DFT results

crystal	symmetry	system	method	average DOS within approximately ±0.2 eV of the Fermi level [states/eV per atom]	average band velocity magnitude at EF [10⁵ m/s]	strain energy [meV/atom]	σ (uniaxial, tension positive) [GPa]
CrN₂W	Pmm2	-1% uniaxial strain along [010]	r²SCAN	0.618	3.334	2.025	-6.794